Calculated properties

When Al3Ni4Ta (space group Im-3m) is calculated with DFT-r2SCAN, the volume is 12.6 Å³/atom.